{"formula": "the gas-phase dissociation RuH2F → RuHF + H", "xc": "PBE0-D3(BJ)//ωB97X-D3(BJ)", "remark": "not checked against measurements; a species has a lower, rearranged form; a ground state's spin is unsure", "bond dissociation energy at 0 K [eV]": 2.27}
{"formula": "the gas-phase dissociation WCl5(OH2) → WCl4(OH2) + Cl", "xc": "B2GP-PLYP-D3(BJ)//ωB97X-D3(BJ)", "remark": "not checked against measurements", "bond dissociation energy at 0 K [eV]": 2.79}
{"formula": "IrO2F → IrOF + O (gas phase)", "xc": "ωB97M-V//ωB97X-D3(BJ)", "remark": "not checked against measurements", "bond dissociation energy at 0 K [eV]": 4.04}
{"formula": "gas-phase dissociation SnH2Et2 → SnHEt2 + H", "xc": "r2SCAN-D4//ωB97X-D3(BJ)", "remark": "not checked against measurements", "bond dissociation energy at 0 K [eV]": 3.09}
{"formula": "POF3 → PF3 + O (gas phase)", "xc": "CCSD(T)//ωB97X-D3(BJ)", "remark": "not checked against measurements", "bond dissociation energy at 0 K [eV]": 5.58}
{"formula": "gas-phase dissociation Si(NMe2)(OMe)2 → Si(OMe)2 + NMe2", "xc": "ωB97M-V//ωB97X-D3(BJ)", "remark": "not checked against measurements", "bond dissociation energy at 0 K [eV]": 1.76}
{"formula": "gas-phase dissociation Co(NMe2) → Co + NMe2", "xc": "ωB97M-V//ωB97X-D3(BJ)", "remark": "not checked against measurements; a ground state's spin is unsure; spin-contaminated", "bond dissociation energy at 0 K [eV]": 2.42}
{"formula": "gas-phase dissociation Si(OMe)3(StBu) → Si(OMe)3 + StBu", "xc": "PBE0-D3(BJ)//ωB97X-D3(BJ)", "remark": "not checked against measurements", "bond dissociation energy at 0 K [eV]": 3.94}
{"formula": "the gas-phase dissociation RuI2(CO) → RuI2 + CO", "xc": "CCSD(T)//ωB97X-D3(BJ)", "remark": "not checked against measurements", "bond dissociation energy at 0 K [eV]": 1.51}
{"formula": "the gas-phase dissociation SiHMeCl2 → SiMeCl2 + H", "xc": "CCSD(T)//ωB97X-D3(BJ)", "remark": "not checked against measurements", "bond dissociation energy at 0 K [eV]": 3.95}
{"formula": "gas-phase dissociation AlHMeCl → AlHMe + Cl", "xc": "B2GP-PLYP-D3(BJ)//ωB97X-D3(BJ)", "remark": "not checked against measurements", "bond dissociation energy at 0 K [eV]": 5.16}
{"formula": "gas-phase dissociation Cu(vtms) → Cu + SiMe3(vinyl)", "case": "vtms: vinyltrimethylsilane", "xc": "PBE0-D3(BJ)//ωB97X-D3(BJ)", "remark": "not checked against measurements", "bond dissociation energy at 0 K [eV]": 0.40}
{"formula": "the gas-phase dissociation AlMe2(SiCl3) → AlMe2 + SiCl3", "xc": "CCSD(T)//ωB97X-D3(BJ)", "remark": "not checked against measurements", "bond dissociation energy at 0 K [eV]": 3.24}
{"formula": "gas-phase dissociation Ga(vinyl) → Ga + C2H3", "xc": "r2SCAN-D4//ωB97X-D3(BJ)", "remark": "not checked against measurements", "bond dissociation energy at 0 K [eV]": 2.85}
{"formula": "gas-phase BH2(CF3) fragmentation yielding BH2 and CF3", "xc": "PBE0-D3(BJ)//ωB97X-D3(BJ)", "remark": "not checked against measurements", "bond dissociation energy at 0 K [eV]": 4.22}
{"formula": "IrH2F2 → IrH2F + F (gas phase)", "xc": "CCSD(T)//ωB97X-D3(BJ)", "remark": "not checked against measurements", "bond dissociation energy at 0 K [eV]": 4.11}
{"formula": "the gas-phase dissociation CNMe → CN + CH3", "case": "parent molecule: methyl isocyanide", "xc": "CCSD(T)//ωB97X-D3(BJ)", "remark": "not checked against measurements", "bond dissociation energy at 0 K [eV]": 4.16}
{"formula": "gas-phase dissociation Pt(allyl)2 → Pt(allyl) + allyl", "xc": "B2GP-PLYP-D3(BJ)//ωB97X-D3(BJ)", "remark": "not checked against measurements", "bond dissociation energy at 0 K [eV]": 4.18}
{"formula": "gas-phase dissociation Sn(iPr)(NMe2) → Sn(iPr) + NMe2", "xc": "B2GP-PLYP-D3(BJ)//ωB97X-D3(BJ)", "remark": "not checked against measurements", "bond dissociation energy at 0 K [eV]": 2.79}
{"formula": "gas-phase dissociation dmbd → CH3C(CH2)C(CH)CH3 + H", "case": "parent molecule: 2,3-dimethyl-1,3-butadiene", "xc": "PBE0-D3(BJ)//ωB97X-D3(BJ)", "remark": "not checked against measurements", "bond dissociation energy at 0 K [eV]": 4.61}
{"formula": "CHFBr2 → CFBr2 + H (gas phase)", "xc": "r2SCAN-D4//ωB97X-D3(BJ)", "remark": "not checked against measurements", "bond dissociation energy at 0 K [eV]": 3.86}
{"formula": "the gas-phase dissociation Mg(SMe)2 → Mg(SMe) + SMe", "xc": "B2GP-PLYP-D3(BJ)//ωB97X-D3(BJ)", "remark": "not checked against measurements", "bond dissociation energy at 0 K [eV]": 3.13}
{"formula": "gas-phase dissociation Al(OiPr) → Al + OiPr", "xc": "r2SCAN-D4//ωB97X-D3(BJ)", "remark": "not checked against measurements", "bond dissociation energy at 0 K [eV]": 4.88}
{"formula": "gas-phase SiCl(OH)2 fragmentation yielding SiCl(OH) and OH", "xc": "CCSD(T)//ωB97X-D3(BJ)", "remark": "not checked against measurements", "bond dissociation energy at 0 K [eV]": 3.42}
{"formula": "PtI3 → PtI2 + I (gas phase)", "xc": "PBE0-D3(BJ)//ωB97X-D3(BJ)", "remark": "not checked against measurements; includes a large, rough spin-orbit shift", "bond dissociation energy at 0 K [eV]": 1.42}
{"formula": "the gas-phase dissociation GaI → Ga + I", "xc": "B2GP-PLYP-D3(BJ)//ωB97X-D3(BJ)", "remark": "not checked against measurements", "bond dissociation energy at 0 K [eV]": 3.51}
{"formula": "CHCl → CCl + H (gas phase)", "xc": "r2SCAN-D4//ωB97X-D3(BJ)", "remark": "not checked against measurements; a ground state's spin is unsure", "bond dissociation energy at 0 K [eV]": 3.35}
{"formula": "GeCl(NH2)2 → Ge(NH2)2 + Cl (gas phase)", "xc": "ωB97M-V//ωB97X-D3(BJ)", "remark": "not checked against measurements", "bond dissociation energy at 0 K [eV]": 1.97}
{"formula": "gas-phase dissociation AlMe2(CH2Ph) → AlMe(CH2Ph) + CH3", "xc": "ωB97M-V//ωB97X-D3(BJ)", "remark": "not checked against measurements", "bond dissociation energy at 0 K [eV]": 3.64}
{"formula": "gas-phase dissociation Sn(OH)(dmamp) → Sn(dmamp) + OH", "case": "dmamp: 1-dimethylamino-2-methyl-2-propoxo", "xc": "r2SCAN-D4//ωB97X-D3(BJ)", "remark": "not checked against measurements", "bond dissociation energy at 0 K [eV]": 4.09}
{"formula": "gas-phase CF3COOH fragmentation yielding CF3CO and OH", "case": "parent molecule: trifluoroacetic acid", "xc": "PBE0-D3(BJ)//ωB97X-D3(BJ)", "remark": "not checked against measurements", "bond dissociation energy at 0 K [eV]": 4.63}
{"formula": "the gas-phase dissociation SiH3(NEtMe) → SiH3 + NEtMe", "xc": "B2GP-PLYP-D3(BJ)//ωB97X-D3(BJ)", "remark": "not checked against measurements", "bond dissociation energy at 0 K [eV]": 3.76}